Computed values

At the r2SCAN level, tetragonal CaIrZn3 (100) in P4/nmm (a half layer of Zn termination above CaIrZn) shows a Δz of surface Zn (positive away from the slab center) of -0.25 Å.